At the HSE06 level, a neutral K_i center in monoclinic F3GeK (P21/m) (30-atom supercell) shows a computed largest energy gap near the Fermi level of 3.397 eV, a computed electronic gap between occupied and empty levels of 0.537 eV, a total magnetic moment per cell of 1 μ_B and a highest spin moment of any atom of 0.033 μ_B. At the mBJ level, a Si_Ge center in monoclinic Cu2GeO3 (Cc) (x_Si = 16.7%) shows a computed largest energy gap near the Fermi level of 0.583 eV and a computed electronic gap between occupied and empty levels of 0.583 eV. As measured, undoped AgInSe2 (I-42d) has a band gap of 1.18 eV. According to HSE06, Sr substituting for In in AgInSe2 (R-3m) (1 in 7) has a computed largest energy gap near the Fermi level of 0.637 eV and a computed electronic gap between occupied and empty levels of 0.000 eV. At the HSE06 level, Ir substituting for Ge (site 3 of 3) in CaGe2O5 (P-1) (1 in 8) shows a computed largest energy gap near the Fermi level of 2.380 eV, a computed electronic gap between occupied and empty levels of 2.380 eV, a total magnetic moment per cell of 1 μ_B and a highest spin moment of any atom of 0.456 μ_B.